DFT (LDA) predicts that Y/P co-doped tetragonal Hf0.5Zr0.5O2 (P42/nmc) with 6.25% Y and 6.25% P on the cation sites (σ = 0, single SQS configuration, Hf14Zr14Y2P2O64) (remark: the same calculation in r2SCAN+rVV10 missed its lab check; the tetragonal cell is distorted, and is tetragonal only on average; linear only in small fields) has an ε_r^S (static, mean) of 34.8, a smallest principal component of the clamped static dielectric tensor of 23.9, an intermediate principal static dielectric constant at constant strain of 39.1 and a largest principal static relative permittivity ε^S of 41.5.
DFT (r2SCAN) gives interstitial O near the a-HfO2/a-InGa3Zn2O8 interface (distance 0.0 Å into a-HfO2 from interface 2, bonding: 2 O (q = +2), 2 Hf + 1 In + 1 Zn (q = -2)) (remark: one site in one model; a metastable level in HSE06; the glass itself may hold the carrier; includes a wider rearrangement of the stack; the defect moves or rebonds away from this site; not converged with the cell's size; the same calculation in HSE06 missed its lab check) an E(0/-1) − E_V, with E_V of amorphous InGa3Zn2O8 of 0.94 eV and an E(-1/-2) − E_V, with E_V of amorphous InGa3Zn2O8 of 0.64 eV.
r2SCAN+rVV10 gives an antiparallel MgBr2/SnSe2 heterobilayer with AbC AcB stacking (MgBr2 on top) (stacking order: bottom → top, anions: uppercase, in-plane lattices: strained to match) (remark: not checked against measurements) a valence-band maximum (VBM) aligned to the vacuum above the slab (at a fraction 0.25 of the Γ→M line) of -6.231 eV, a fraction of the VBM probability density in layer 1 from the bottom of 100 %, a fraction of the VBM probability density in layer 2 from the bottom of 0.00 %, a conduction band edge at M with respect to the vacuum level above the slab of -5.115 eV, a contribution of layer 1 from the bottom to the conduction band minimum of 99 % and a contribution of layer 2 from the bottom to the conduction band minimum of 1 %.
TASK gives V_In near the interface of coherently strained In0.5Ga0.5As on InP(001) (8.1 Å deep in In0.5Ga0.5As, measured from interface 1, 4-fold coordinated by As) (remark: one site in one model; the defect moves or rebonds away from this site; not converged with the cell's size; the same calculation in HSE06 missed its lab check) a Hubbard U of the defect level, U_eff, with q = +2 as the middle charge state of -0.47 eV, a Hubbard U of the defect level, U_eff, with q = +1 as the middle charge state of 1.07 eV and a Hubbard U of the defect level, U_eff, with q = 0 as the middle charge state of -0.88 eV.
G0W0@ωB97X-D3(BJ)//ωB97X-D3(BJ) gives gaseous PBr3 (name: phosphorus tribromide) an electron binding energy of occupied level 1, numbered downward from the highest with degenerate levels taken together of 9.9 eV, an electron binding energy of occupied level 2, numbered downward from the highest with degenerate levels taken together of 10.6 eV, an electron binding energy of occupied level 3, numbered downward from the highest with degenerate levels taken together of 10.9 eV, an electron binding energy of occupied level 4, numbered downward from the highest with degenerate levels taken together of 11.8 eV, an electron binding energy of occupied level 5, numbered downward from the highest with degenerate levels taken together of 13.3 eV and an electron binding energy of occupied level 6, numbered downward from the highest with degenerate levels taken together of 14.2 eV.
r2SCAN ΔSCF on r2SCAN+rVV10 geometries predicts that a surface Ni atom (bonded to 4 Si, and to I of the adsorbate; 0.2 Å above the adsorbate-free surface's top heavy atom; one of 2 alike) beside reacted HfI4 (split into HfI2 (on Ni and Si), I (on Ni) and I (on Si)) on clean (010) face of orthorhombic NiSi (Pnma, shortest axis b) (areal coverage of 0.89 per square nanometer) (remark: its lab check passed, but had no case like this; the thin slab distorts; the surface is metastable, as it has a lower form; its calibration, in a metal, may not carry over; other products may be lower) has a Ni 2p3/2 core-level binding energy relative to E_F (calibrated against one experimental peak) of 852.90 eV.
PBEsol + non-self-consistent spin-orbit coupling on rescaled r2SCAN geometries predicts that a free-standing 0.63 nm thick (11-20) film of Pd2Al3 in P-3m1 (3 atomic layers) has a density of states at the Fermi level of 0.432 states/(eV atom).
DFT (LDA) gives V- and N-doped o-ZrO2 (Pca2₁), V on 6.25% of cation sites and N on 3.12% of anion sites (σ = 0, single SQS configuration, Zr30V2O62N2) (remark: not checked against measurements) a bulk modulus K (VRH) of 173 GPa and a Hill shear modulus, G_H of 94 GPa.
r2SCAN-D4//ωB97X-D3(BJ) gives the gas-phase ion-pair formation e⁻ + LaCp2(SH) → LaCp(SH)⁺ + Cp⁻ + e⁻ (remark: not checked against measurements) a 0 K thermochemical threshold energy of 7.55 eV.
rev-vdW-DF2 predicts that an ordered monolayer of the phosphonic acid C4H11O3P (R-PO(OH)2 → RPO3H* + ½ H2, R = butyl) on bare Rh(111) (4.6 molecules per nm², 2 per cell) (remark: this kind of calculation missed its lab check) has a z_max(molecules) − z_max(uncoated surface), excluding H atoms of 7.6 Å.
HSE06-D3//r2SCAN+rVV10 gives Al(NMe2)3 adsorbed on bare monoclinic ZrO2(-111) (0.75 intact molecules per nm²) (remark: not checked against measurements; counts from the monomer, though the vapour can be largely dimers) an adsorption energy, negative when adsorption is favourable of -4.28 eV.
DFT (r2SCAN) predicts that a Ga atom (bonded to 4 O; 3.94 Å from the defect) at interstitial H (charge +1; as a hydroxyl; nearest metals Ga at 2.3 Å, Ga at 2.4 Å, Ga at 2.6 Å, Ga at 3.3 Å and Ga at 3.3 Å) in amorphous gallium-zinc oxide (2:1 Ga:Zn) (remark: such values missed their lab check; a learned potential made the glass) has a ⁷¹Ga quadrupolar coupling constant C_Q of -12.9 MHz and an asymmetry η_Q of the quadrupole coupling tensor of 0.26.
PBEsol on r2SCAN geometries gives one impact of a neutral 50 eV Ar atom on clean Ru(0001) surface (normal incidence, impact line 0.77 Å from a top Ru atom and 1.30 Å from another Ru atom 2.0 Å below the top, slab at 0 K, at peak force on the projectile) (remark: not checked against measurements; one trajectory, not a mean) a P.E. w.r.t. the resting slab and a non-interacting projectile of 26.86 eV.
HISS gives P on Si's site with added H near the interface of Si4O5N2 on Si(001) (3.5 Å into the Si from interface 1) (remark: one site in one model; its depth differs with its charge; the same calculation in HSE06 missed its lab check) a (+2/0) charge transition level above the Si VBM of 0.54 eV.
DFT (PBEsol) predicts that the C-Si pair (C_{B}–Si_{B}) in hexagonal BN (q = +1, C1, experimental lattice constants) has a mean C–N distance (defect C to 3 N neighbours) of 1.364 Å.
HISS predicts that N substituting for O in rhombohedral LaAlO3 (net spin moment: 1 μB for charge +4, 0 μB for charge +3) (remark: it has rearranged away from the named sites; this method missed its lab check) has a transition level (4+/3+) above E_v of 0.96 eV and a transition level (4+/3+) below E_c of 5.20 eV.
transition-state theory with Eckart tunneling on PW6B95-D3(BJ)//ωB97X-D3(BJ) gives the gas-phase protonolysis SiI2(CH3)(N(CH3)2) + HI → SiI3N(CH3)2 + CH4 (remark: the same calculation in ωB97M-V missed its lab check on rates) a log₁₀[k_∞(100 °C)/(cm³ molec⁻¹ s⁻¹)] of -39.0, a log₁₀[k_∞(200 °C)/(cm³ molec⁻¹ s⁻¹)] of -33.8, a log₁₀[k_∞(300 °C)/(cm³ molec⁻¹ s⁻¹)] of -30.3 and a log₁₀[k_∞(400 °C)/(cm³ molec⁻¹ s⁻¹)] of -27.9.
harmonic transition-state theory on RPBE//rev-vdW-DF2 gives the surface reaction H2O(ads) → OH(ads) + H(ads) on Mo(110) precovered with 2.3 ethylcyclopentadienyl groups per nm² (periodic surface cell of 1.75 square nanometres) (remark: the reactant is unbound in this method, so this means little) a log10(k_f/s⁻¹) at 200 °C of 10.7, a log10(k_f/s⁻¹) at 300 °C of 11.1 and a log10(k_f/s⁻¹) at 400 °C of 11.4.
ωB97M-V/C-PCM//B3LYP-D4 gives the oxidation of the Ga–P bond in the GaP cluster model Ga(OH)2(H2O)-PH2 by H2O2 in aqueous solution (microsolvated by 2 additional H2O, c(etchant) = 1 mol/L, oxidation in multiple steps) (remark: this method missed its lab check; the change with temperature is unreliable; probably too high, as this functional overestimates saddles with a long O-O bond; the metal has fewer neighbors than in many solids, so may react far more easily than its film; the metal may hold too few waters; ωB97M-V's barriers on metals are below measured ones) a lg(k/s⁻¹) per bond from Eyring theory at 80 °C and c(etchant) = 1 mol/L of 0.0.
binary-encounter-Bethe (BEB) theory on G0W0 levels//ωB97X-D3(BJ) gives gaseous HfO (name: hafnium monoxide) (remark: not checked against measurements) a total ionisation cross section σ_ion for 50 eV electrons of 7.14 Å², a total ionisation cross section σ_ion for 70 eV electrons of 7.20 Å², a total ionisation cross section σ_ion for 100 eV electrons of 6.84 Å², a total ionisation cross section σ_ion for 200 eV electrons of 5.35 Å², a total ionisation cross section σ_ion for 500 eV electrons of 3.14 Å² and a total ionisation cross section σ_ion for 1000 eV electrons of 1.91 Å².
DFT (r2SCAN) gives a Zn atom (with a share of the trapped electrons; neighbours O at 1.97, 2.07 and 2.14 Å; nearest metal In at 2.60 Å; 1.72 Å from the defect) at an O vacancy (charge 0; the missing O was bonded to 1 In and 2 Zn; nearest metals Zn at 1.7 Å, In at 1.8 Å, Zn at 2.4 Å, In at 3.5 Å and In at 3.5 Å) in amorphous In-Zn oxide (In:Zn = 2:1) (remark: not checked against measurements; a learned potential made the glass; includes a lasting rearrangement of the glass; with the core hole its sign may differ) a Zn 1s BE shift (initial state only) vs. mean Zn BE of the defect-free film of 0.88 eV and a Zn 1s binding energy shift in the initial-state approximation, relative to the same atom without the defect of 0.63 eV.
r2SCAN on HSE06 geometries gives Pt substituting for Ga in zinc blende GaAs (charge 0, spin 3/2, about Td symmetry, nucleus: Ga with 4 As at 2.45 Å, 6.94 Å from the atom with the most spin, mean of 12 alike) (remark: the ground state is unsure) an integrated spin magnetization in the atom's Voronoi volume of 0.000 electrons.
RPBE//rev-vdW-DF2 predicts that the reaction Ru(chd)(CO)3* → Ru(cyclo[CH2CHCHCHCHCH])(CO)3* + H* on Al-terminated RuAl(100) precovered with 1.2 chd per nm² (1.61 nm² cell, chd: 1,3-cyclohexadiene) (remark: it binds differently on the clean surface) has a transition-state energy relative to that on the clean surface, both referenced to the gas phase of 0.84 eV.
RPBE//rev-vdW-DF2 gives SiH2I2(ads) → SiHI2(ads) + H(ads) on MoSi2(112) (tetragonal, Si termination, Cl precoverage 8.1 nm⁻²) (periodic surface cell of 1.24 square nanometres) (remark: the layer has a lower arrangement that the search missed; the surface itself rearranges; the layer rearranges into a higher form than its reference, and a lower one may exist; may include a further rebuilding of the surface; the clean surface was searched harder than the layer; it binds differently on the clean surface) a transition-state energy relative to that on the clean surface, both referenced to the gas phase of 2.84 eV.